Calculated properties

Ga-Zn-O in the amorphous phase (Ga:Zn at. ratio 5:1), H atom (neighbours Ga at 1.56 Å (which has 3 O); nearest O at 2.43 and 2.48 Å) at an O vacancy holding one H (charge +1; as H on metal; the missing O was bonded to 3 Ga; nearest metals Ga at 1.7 Å, Ga at 2.3 Å, Ga at 2.5 Å, Ga at 2.9 Å and Ga at 3.3 Å) by r2SCAN meta-GGA (remark: such values missed their lab check, which had only other elements; a learned potential made the glass) -> ²H C_Q 0.076 MHz, asymmetry parameter η of the electric field gradient tensor 0.17
bond-breaking step that turns adsorbed CH₃CH₂CH into adsorbed CH₃CH₂C plus hydrogen adatom on Si/Ti-terminated Ti₅Si₃(0001) by rev-vdW-DF2 (remark: the program warned about an electronic state) -> d_TS(C-H), breaking bond 1.56 Å, magnitude of the imaginary frequency at the transition state in the rigid-slab approximation 925 1/cm, net Bader charge of the adsorbate at the transition state -1.32 e, ΔE_ZPE‡ for the forward reaction -0.12 eV